Calculated properties

[LDA] Ir2Co3 (Immm), (001) surface, 6.5 Å film (remark: doubtful: it includes the strain energy of another functional's geometry): surface energy = 3.84 J/m²
[r2SCAN] AgPb(110) slab (Pm-3m, No. 221), d_slab = 7.8 Å (remark: doubtful: it includes the strain energy of another functional's geometry): surface energy = 0.51 J/m²
[PBE] ZrV2CN2 (P3m1), (11-20) surface, 9.1 Å film (remark: doubtful: it includes the strain energy of another functional's geometry): surface energy = 1.97 J/m²
[PET-OMat-S (machine-learned potential)] Ni₃Sn₂Sb₂(110) slab (C2/m, No. 12), d_slab = 11.4 Å: surface energy = 0.84 J/m²
[MACE-MPA-0 (machine-learned potential)] ZrTiO4 (P21/m), (010) surface, 7.2 Å film: surface energy = 0.62 J/m²
[PBEsol] SnSiO4 (C2221), (110) surface, 15.3 Å film: surface energy = 0.51 J/m²
[LDA+U] nickel(II) metaphosphate(11-20) slab (P-31m, No. 162), d_slab = 9.0 Å (remark: not the ground state; doubtful: it includes the strain energy of another functional's geometry): surface energy = 2.09 J/m²
[TPSS] GeSiO4 (Cmmm), (100) surface, 15.3 Å film (remark: doubtful: it includes the strain energy of another functional's geometry): surface energy = 1.20 J/m²